crystal & symmetry & functional & calculated E$_{g}$ [eV] \\
\hline
Mn1 S7 Y4 & Cm & DFT (r2SCAN) & 1.13 \\